Formula & Space group & Method & Density [g/cm³] & Mean distance to the closest neighbouring atom [angstrom] & avg. distance from Sc to its 16 NNs [angstrom] \\
\hline
ScTiVIr2 & I-4m2 & r²SCAN & 9.875 & 2.609 & 3.250 \\